First-principles data

single Cu adatom on the Al(111) surface alloy with 25 at.% W in the outermost layer | r2SCAN+rVV10 (remark: this method missed its lab check on metal adatoms; the added element's arrangement is assumed; one such structure, met by chance) | adsorption energy from the free atom, once it has entered or rearranged the surface: -3.570 eV